- NiSi (Pnma), dissolved Ag, rich limits set by the pure elements or spontaneous vacancies, ignoring other compounds: r²SCAN (remark: this method missed its lab check; this route is in doubt) equilibrium activation energy of diffusion by Ni vacancies, from its most stable site (Ni-rich) 6.22 eV, equilibrium activation energy of diffusion by Si vacancies, from its most stable site (Ni-rich) 2.14 eV, equilibrium activation energy of diffusion by Ni vacancies, from its most stable site (Si-rich) 3.52 eV, equilibrium activation energy of diffusion by Si vacancies, from its most stable site (Si-rich) 3.23 eV